Computed values

r²SCAN gives Ir₅Hf₄Ca (P4/mmm) a wavelength (dip in reflectance) of 460 nm and a reflectance (dip in reflectance) of 34 %.
r²SCAN predicts that Rh₂Hf₃C₂ (I4/mmm) has a wavelength (dip in reflectance) of 460 nm and a reflectance (dip in reflectance) of 40 %.
r2SCAN+rVV10 predicts that La4SnPSe2 (P2/m) has a wavelength (dip in reflectance) of 570 nm and a reflectance (dip in reflectance) of 28 %.
r²SCAN gives InMgCa (P4/nmm) a wavelength (dip in reflectance) of 410 nm and a reflectance (dip in reflectance) of 46 %.
r²SCAN gives Ta8W (I4/mmm) a wavelength (dip in reflectance) of 560 nm and a reflectance (dip in reflectance) of 41 %.
r²SCAN predicts that Ga₂Ru₃Cr (P4/mmm) has a wavelength (dip in reflectance) of 510 nm and a reflectance (dip in reflectance) of 52 %.
r²SCAN predicts that Pt₂Ca₃Si₄ (C2/m) has a wavelength (dip in reflectance) of 440 nm and a reflectance (dip in reflectance) of 36 %.
r²SCAN predicts that K3LuB24 (Amm2) has a wavelength (dip in reflectance) of 730 nm and a reflectance (dip in reflectance) of 7 %.